Relaxed structures from a DFT study of Sn on Mg's site in MgZn7Se8 (F-43m)

They can include metastable forms and reference structures, such as a clean host or a free molecule. Learned potentials proposed many of the starting structures, and made any amorphous part.

A periodic cell (Mg3Se32SnZn28, charge +2), relaxed in HSE06:
64
Lattice="0 11.4043 0 -11.4043 0 0 0 0 11.4043" pbc="T T T"
Sn -0.003 11.398 0.002
Zn -2.903 2.902 0.072
Zn -8.499 8.498 0.071
Se -4.288 1.424 1.423
Se -7.162 4.239 1.449
Se -1.424 4.291 1.422
Se -9.977 7.114 1.422
Se -7.11 9.978 1.422
Se -9.932 1.47 1.458
Se -4.239 7.163 1.458
Se -1.472 9.929 1.472
Zn -2.91 0.07 2.908
Zn -5.704 2.862 2.857
Zn -0.074 2.901 2.902
Zn -8.541 5.696 2.857
Zn -2.863 5.699 2.862
Zn -11.33 8.493 2.908
Zn -5.703 8.538 2.861
Zn -8.5 11.33 2.901
Se -7.164 1.458 4.23
Se -9.943 4.236 4.23
Se -1.458 7.162 4.238
Se -4.239 9.941 4.238
Se -1.425 1.424 4.287
Se -4.275 4.275 4.275
Se -7.127 7.125 4.274
Se -9.976 9.978 4.286
Mg -5.699 0.006 5.698
Zn -8.539 2.862 5.694
Zn -2.858 2.862 5.704
Mg -11.395 5.702 5.698
Zn -5.701 5.7 5.7
Zn -8.539 8.543 5.703
Zn -2.862 8.538 5.702
Zn -11.403 11.402 5.701
Se -9.972 1.428 7.106
Se -7.123 4.277 7.122
Se -4.275 7.125 7.125
Se -1.423 9.977 7.109
Se -4.231 1.458 7.164
Se -1.45 4.238 7.162
Se -9.942 7.169 7.163
Se -7.162 9.95 7.162
Zn -8.498 0.074 8.497
Zn -11.325 2.902 8.498
Zn -5.696 2.861 8.539
Zn -8.538 5.705 8.538
Zn -2.857 5.696 8.539
Zn -5.703 8.543 8.539
Zn -0.072 8.497 8.498
Zn -2.902 11.329 8.498
Se -1.459 1.47 9.93
Se -4.232 4.236 9.941
Se -7.164 7.17 9.941
Se -9.932 9.941 9.93
Se -7.107 1.428 9.972
Se -9.972 4.295 9.972
Se -1.423 7.114 9.976
Se -4.287 9.978 9.976
Zn -8.498 2.903 11.325
Zn -2.907 8.493 11.331
Zn -11.403 5.699 11.402
Mg -5.698 5.703 11.394
Zn -5.702 11.402 11.402

A periodic cell (Mg3Se32SnZn28, charge +1, net moment 1 μB), relaxed in HSE06:
64
Lattice="0 11.4043 0 -11.4043 0 0 0 0 11.4043" pbc="T T T"
Zn -2.903 2.897 0.034
Zn -0.001 5.698 0
Zn -8.504 8.498 0.034
Zn -5.704 11.4 0
Se -4.286 1.429 1.425
Se -1.427 4.281 1.426
Se -9.972 7.116 1.426
Se -7.119 9.974 1.426
Se -7.144 4.257 1.455
Se -4.243 7.158 1.46
Se -1.521 9.88 1.52
Se -9.857 1.544 1.56
Zn -2.89 0.039 2.889
Zn -5.704 2.86 2.857
Zn -0.035 2.897 2.902
Zn -8.54 5.696 2.858
Zn -2.856 5.702 2.855
Zn -11.362 8.512 2.889
Zn -5.699 8.544 2.856
Zn -8.504 11.366 2.901
Se -1.461 7.158 4.242
Se -4.244 9.94 4.242
Se -1.426 1.43 4.285
Se -7.15 1.468 4.251
Se -9.933 4.251 4.252
Se -4.273 4.279 4.272
Se -7.121 7.127 4.273
Se -9.971 9.975 4.285
Mg -5.693 0.005 5.692
Zn -8.548 2.853 5.705
Zn -2.858 2.861 5.705
Mg -11.396 5.709 5.692
Zn -5.702 5.699 5.701
Zn -8.54 8.542 5.704
Zn -2.858 8.543 5.697
Zn 0 11.401 5.703
Se -9.975 1.426 7.122
Se -4.253 1.468 7.149
Se -7.125 4.275 7.123
Se -1.456 4.258 7.143
Se -9.932 7.148 7.149
Se -4.273 7.127 7.12
Se -7.143 9.945 7.143
Se -1.427 9.974 7.118
Zn -8.513 0.024 8.512
Zn -11.377 2.888 8.512
Zn -5.708 2.853 8.546
Zn -8.548 5.692 8.547
Zn -2.86 5.696 8.54
Zn -5.705 8.542 8.539
Zn -0.035 8.498 8.503
Zn -2.902 11.366 8.503
Se -1.56 1.544 9.856
Se -4.254 4.251 9.932
Se -7.15 7.148 9.931
Se -9.857 9.841 9.856
Se -7.123 1.425 9.975
Se -9.976 4.278 9.975
Se -1.427 7.115 9.971
Se -4.286 9.975 9.97
Sn -11.385 0.016 11.385
Zn -8.513 2.888 11.376
Mg -5.693 5.709 11.396
Zn -2.89 8.511 11.361

A periodic cell (Mg3Se32SnZn28), relaxed in HSE06:
64
Lattice="0 11.4043 0 -11.4043 0 0 0 0 11.4043" pbc="T T T"
Zn -2.977 2.914 0.045
Mg -5.654 5.748 0.037
Zn -0.013 5.669 0.012
Zn -8.487 8.424 0.045
Zn -5.731 11.387 0.012
Zn -8.543 2.857 0.09
Se -1.264 10.136 1.264
Se -4.314 1.417 1.445
Se -1.447 4.259 1.446
Se -9.984 7.086 1.445
Se -4.172 7.23 1.434
Se -7.142 9.954 1.446
Se -7.116 4.284 1.476
Se -9.809 1.592 1.777
Zn -2.764 0.019 2.763
Zn -2.85 5.73 2.849
Zn -11.381 8.637 2.763
Zn -5.672 8.551 2.849
Zn -5.713 2.855 2.888
Zn -8.546 5.688 2.888
Zn -0.046 2.915 2.977
Zn -8.486 11.356 2.977
Se -1.436 7.229 4.171
Se -4.172 9.965 4.171
Se -1.446 1.417 4.313
Se -7.127 1.468 4.318
Se -9.933 4.274 4.317
Se -4.27 4.3 4.27
Se -7.101 7.13 4.269
Se -9.983 9.955 4.314
Zn -2.889 2.855 5.712
Zn -5.715 5.686 5.713
Mg -0.039 5.747 5.654
Zn -8.546 8.512 5.713
Zn -2.851 8.55 5.671
Mg -5.653 11.362 5.653
Zn -0.014 11.387 5.729
Zn -8.583 2.818 5.761
Se -4.318 1.468 7.126
Se -7.141 4.26 7.14
Se -1.476 4.283 7.116
Se -9.934 7.083 7.127
Se -4.271 7.13 7.1
Se -7.117 9.925 7.116
Se -1.447 9.954 7.14
Se -10.011 1.39 7.188
Zn -0.09 2.856 8.544
Zn -2.889 5.687 8.545
Zn -0.047 8.424 8.485
Zn -5.714 8.511 8.545
Zn -8.545 11.311 8.544
Zn -2.978 11.355 8.485
Zn -5.762 2.818 8.582
Zn -8.584 5.639 8.582
Se -1.776 1.589 9.81
Se -9.812 9.625 9.81
Se -4.318 4.273 9.933
Se -7.129 7.083 9.933
Se -7.189 1.39 10.01
Se -10.01 4.212 10.01
Se -1.446 7.086 9.982
Se -4.315 9.954 9.982
Sn -11.028 0.373 11.03
Zn -2.763 8.637 11.38

A periodic cell (Mg3Se32SnZn28, charge +2), relaxed in DD-RSH-CAM:
64
Lattice="0 11.4043 0 -11.4043 0 0 0 0 11.4043" pbc="T T T"
Sn -0.003 11.398 0.001
Zn -2.904 2.903 0.069
Zn -8.498 8.497 0.069
Se -4.287 1.423 1.422
Se -7.154 4.247 1.444
Se -1.423 4.29 1.422
Se -9.978 7.114 1.422
Se -7.112 9.979 1.422
Se -9.938 1.464 1.454
Se -4.246 7.155 1.453
Se -1.466 9.935 1.466
Zn -2.911 0.067 2.909
Zn -5.704 2.862 2.856
Zn -0.072 2.902 2.903
Zn -8.541 5.696 2.856
Zn -2.862 5.699 2.861
Zn -11.333 8.492 2.909
Zn -5.703 8.538 2.861
Zn -8.499 11.332 2.902
Se -7.157 1.453 4.238
Se -9.949 4.243 4.238
Se -1.453 7.155 4.246
Se -4.247 9.946 4.246
Se -1.424 1.422 4.287
Se -4.275 4.274 4.275
Se -7.128 7.124 4.274
Se -9.977 9.979 4.286
Mg -5.699 0.006 5.697
Zn -8.54 2.861 5.694
Zn -2.857 2.862 5.704
Mg -11.395 5.702 5.697
Zn -5.701 5.7 5.7
Zn -8.539 8.544 5.702
Zn -2.862 8.539 5.702
Zn -11.402 11.402 5.701
Se -9.974 1.427 7.107
Se -7.124 4.276 7.123
Se -4.275 7.125 7.126
Se -1.422 9.978 7.111
Se -4.239 1.453 7.157
Se -1.444 4.246 7.154
Se -9.947 7.162 7.156
Se -7.154 9.956 7.154
Zn -8.497 0.072 8.496
Zn -11.327 2.904 8.496
Zn -5.697 2.861 8.539
Zn -8.539 5.705 8.538
Zn -2.857 5.697 8.539
Zn -5.702 8.544 8.539
Zn -0.07 8.496 8.497
Zn -2.903 11.331 8.497
Se -1.454 1.464 9.937
Se -4.239 4.243 9.947
Se -7.157 7.162 9.947
Se -9.938 9.946 9.937
Se -7.109 1.427 9.974
Se -9.973 4.293 9.973
Se -1.423 7.114 9.977
Se -4.286 9.978 9.977
Zn -8.496 2.905 11.327
Zn -2.908 8.493 11.333
Zn -11.403 5.699 11.402
Mg -5.698 5.703 11.394
Zn -5.701 11.402 11.402

A periodic cell (Mg3Se32SnZn28, charge +1, net moment 1 μB), relaxed in DD-RSH-CAM:
64
Lattice="0 11.4043 0 -11.4043 0 0 0 0 11.4043" pbc="T T T"
Zn -2.904 2.896 0.037
Zn -0.001 5.698 0
Zn -8.505 8.498 0.037
Zn -5.704 11.4 0
Se -4.287 1.428 1.425
Se -7.136 4.265 1.448
Se -1.427 4.281 1.426
Se -9.973 7.114 1.426
Se -7.119 9.974 1.426
Se -4.25 7.151 1.453
Se -1.513 9.888 1.512
Se -9.864 1.537 1.552
Zn -2.889 0.041 2.888
Zn -5.702 2.861 2.856
Zn -0.038 2.896 2.902
Zn -8.539 5.698 2.857
Zn -2.856 5.699 2.856
Zn -11.36 8.513 2.888
Zn -5.702 8.544 2.856
Zn -8.504 11.363 2.902
Se -1.454 7.15 4.249
Se -4.251 9.947 4.249
Se -1.426 1.428 4.287
Se -7.142 1.461 4.258
Se -9.94 4.259 4.259
Se -4.275 4.279 4.274
Se -7.121 7.126 4.274
Se -9.973 9.975 4.287
Mg -5.692 0.006 5.691
Zn -8.548 2.853 5.708
Zn -2.857 2.862 5.702
Mg -11.395 5.71 5.691
Zn -5.702 5.698 5.702
Zn -8.539 8.543 5.702
Zn -2.858 8.543 5.7
Zn -0.001 11.4 5.703
Se -9.977 1.424 7.122
Se -4.26 1.461 7.142
Se -7.126 4.275 7.123
Se -1.448 4.266 7.135
Se -9.939 7.141 7.142
Se -4.275 7.126 7.121
Se -7.135 9.953 7.135
Se -1.427 9.974 7.118
Zn -8.512 0.026 8.511
Zn -11.375 2.89 8.511
Zn -5.71 2.853 8.547
Zn -8.548 5.69 8.547
Zn -2.858 5.698 8.539
Zn -5.703 8.543 8.538
Zn -0.038 8.498 8.503
Zn -2.903 11.363 8.503
Se -1.552 1.537 9.863
Se -4.261 4.258 9.939
Se -7.143 7.141 9.938
Se -9.864 9.848 9.863
Se -7.123 1.424 9.977
Se -9.978 4.278 9.977
Se -1.427 7.114 9.972
Se -4.287 9.975 9.972
Sn -11.384 0.017 11.384
Zn -8.512 2.89 11.375
Mg -5.692 5.71 11.395
Zn -2.889 8.512 11.359

A periodic cell (Mg3Se32SnZn28), relaxed in DD-RSH-CAM:
64
Lattice="0 11.4043 0 -11.4043 0 0 0 0 11.4043" pbc="T T T"
Zn -2.983 2.915 0.05
Zn -0.013 5.668 0.011
Mg -5.65 5.752 0.037
Zn -5.732 11.388 0.012
Zn -8.544 2.857 0.093
Zn -8.486 8.418 0.05
Se -1.235 10.166 1.235
Se -4.318 1.413 1.449
Se -1.448 4.256 1.446
Se -9.988 7.083 1.449
Se -4.172 7.229 1.427
Se -7.145 9.953 1.446
Se -7.107 4.294 1.467
Se -9.817 1.584 1.781
Zn -2.755 0.017 2.755
Zn -2.849 5.731 2.848
Zn -11.383 8.645 2.755
Zn -5.67 8.552 2.848
Zn -5.715 2.855 2.889
Zn -8.546 5.685 2.889
Zn -0.051 2.917 2.982
Zn -8.484 11.351 2.983
Se -1.428 7.228 4.172
Se -4.173 9.973 4.172
Se -1.45 1.414 4.317
Se -7.122 1.461 4.326
Se -9.94 4.279 4.326
Se -4.27 4.301 4.269
Se -7.1 7.131 4.269
Se -9.987 9.951 4.317
Mg -0.039 5.751 5.65
Mg -5.649 11.362 5.649
Zn -2.89 2.856 5.714
Zn -5.716 5.685 5.714
Zn -8.546 8.51 5.715
Zn -2.85 8.551 5.669
Zn -0.013 11.388 5.73
Zn -8.586 2.815 5.763
Se -4.326 1.462 7.121
Se -7.143 4.259 7.142
Se -1.468 4.293 7.107
Se -9.94 7.075 7.122
Se -4.27 7.13 7.099
Se -7.108 9.933 7.107
Se -1.448 9.953 7.143
Se -10.014 1.387 7.194
Zn -0.094 2.856 8.544
Zn -2.89 5.684 8.545
Zn -0.051 8.418 8.484
Zn -5.717 8.51 8.544
Zn -8.545 11.308 8.544
Zn -2.983 11.35 8.483
Zn -5.764 2.815 8.585
Zn -8.587 5.638 8.585
Se -1.78 1.581 9.818
Se -9.82 9.621 9.818
Se -4.326 4.278 9.939
Se -7.124 7.075 9.939
Se -7.195 1.388 10.013
Se -10.013 4.206 10.012
Se -1.45 7.082 9.986
Se -4.319 9.95 9.986
Sn -11.004 0.396 11.006
Zn -2.755 8.646 11.382
